Simulation summary

Crystal & Symmetry & Functional & Remark & Conduction-band effective mass [mₑ] \\
\hline
KRhTe$_2$ & R$\bar{3}$m, rhombohedral & BEEF-vdW & - & 0.23 \\
SrTiF6 & R-3m & DFT (LDA) & - & 3.83 \\
NaRhS$_2$ & R$\bar{3}$m, rhombohedral & hybrid DFT (HSE06) & - & 0.38 \\
ordered AlAs$_{0.4}$Sb$_{0.6}$ & Imm2, orthorhombic & DFT-PBEsol & doubtful: two programs disagree under PBEsol & 0.36 \\
YAg2GaS4 & I-4 & DFT (r2SCAN) & - & 0.31 \\
ordered Y$_2$Se$_{0.5}$S$_{2.5}$ & Cm, monoclinic & DFT-PBEsol & - & 0.40 \\
BaCuSi2P3 & P21/m & DFT-PBEsol & doubtful: the gap is so narrow that the bands may be inverted & 0.26 \\
ZrTi$_2$Ni$_3$Si$_3$ & P3m1, trigonal & DFT (LDA) & - & 0.79 \\
Al$_2$PTaO$_8$ & Cmmm, orthorhombic & r²SCAN+D3(BJ) & doubtful & 0.98 \\
AgCd$_2$GaO$_4$ & Pmn2$_1$, orthorhombic & DFT (r2SCAN) & - & 0.17 \\
B$_3$N$_2$P & I$\bar{4}$m2, tetragonal & rSCAN & - & 0.44 \\
SrAl$_2$O$_4$ & Pnma, orthorhombic & DFT-PBEsol & - & 0.66 \\
KNa$_2$P & Pmmn, orthorhombic & rMS-RPBEl & - & 0.15 \\
SrSnN$_2$ & I$\bar{4}$2d, tetragonal & PBEsol+D3(BJ) & - & 0.22 \\
SrCaNBr & R3m & HLE17 & - & 0.71 \\
MgCdZnSe$_2$S & P1, triclinic & DFT-PBEsol & - & 0.14 \\